DFT results

Formula; Space group; Case; Theory; Remark; Result
trigonal ordered CdTe₀.₈Se₀.₂; P3m1; conduction-band electrons; r2SCAN with spin–orbit coupling; The undoped crystal's own electrons and holes change the coefficient by 10 μV/K or more up to 10¹⁸ per cm³ at 900 K, and the second set's often at heavier doping and lower temperature too. Those values hang on the gap, and on giving electrons and holes the same relaxation time. r2SCAN usually makes a gap too narrow. HSE06 gives these bands a gap of 0.89 eV; "thermoelectric power (TEP) at 600 K with doping of 1e+18 per cubic centimetre -313 μV/K; thermoelectric power (TEP) at 600 K with doping of 1e+19 per cubic centimetre -136 μV/K; thermoelectric power (TEP) at 600 K with doping of 1e+20 per cubic centimetre -38 μV/K"
orthorhombic MgCd₂O₃; Cmc2₁; -; DFT (r2SCAN); -; "electron Fröhlich coupling constant 0.870; electron polaron binding energy E_p 53 meV; polaron effective mass m*_p (electron) 0.27 m_e; hole Fröhlich parameter α_h 2.70; hole polaron stabilization energy 169 meV; m* (hole polaron) 4.9 m_e"